At the ωB97M-V//r²SCAN+rVV10 level, the reaction O-H* + HfCl4 → O-HfCl3* + HCl at a full inhibitor layer of (dimethylamino)trimethylsilane (bound by SiMe3(NMe2) + H* → SiC3H9* + C2H7N; 3.1 per nm²) on OH-terminated monoclinic HfO2(-111) (2.3 terminal and 2.3 bridging OH nm⁻²) (slab cell with a surface area of 1.31 nm²) (remark: not checked against measurements; other bonds change too) shows a reaction energy (from the separated reactants to the separated products) of 0.41 eV.